DFT results

We ran rev-vdW-DF2 on CH$_{3}$ adsorbed on Ru(0001) precovered with 1.3 hfac per nm² (1.59 nm² cell, hfac: hexafluoroacetylacetonate) and found that its shortest C–Ru bond length between adsorbate and surface is 2.29 Å and its maximum C–H bond distance in the adsorbate is 1.13 Å.